First-principles data

Compound & Symmetry & Theory & Result \\
\hline
monoclinic potassium silver plutonium chloride (KAgPuCl5) & C2/c, #15 & r2SCAN+rVV10 & conduction-band effective mass 17.00 mₑ \\
tetragonal barium iridium boride (BaIr4B4) & P42/n, #86 & r2SCAN & closest B–B contact distance 1.91 Å; dNN(Ir–B) 2.14 Å; dNN(Ba–B) 2.97 Å \\
Am2Sn2O7 & Fd-3m & r2SCAN & E_hull 0.0 meV/atom; E_coh 5.40 eV/atom; mass density 9.40 g/cc; SOC-corrected formation energy -2.598 eV/atom \\
monoclinic Ag4Al5 intermetallic & C2/m, #12 & r2SCAN & free-carrier plasma frequency 6.73 eV; r.m.s. Fermi speed 9.29 ×10⁵ m/s; bulk resistivity × electron mean free path 10.7 ×10⁻¹⁶ Ω m²; minimum plasma energy ħω_p 6.09 eV; Drude plasma energy (maximum over directions) 7.29 eV; ρ0λ along the best axis 9.32 ×10⁻¹⁶ Ω m² \\